Computed values

- Zr4CN3 [Pm-3m, no. 221], under an applied pressure of 7.5 GPa: PET-MAD-S 1.6 (machine-learned potential) mean atomic volume 12 Å3/atom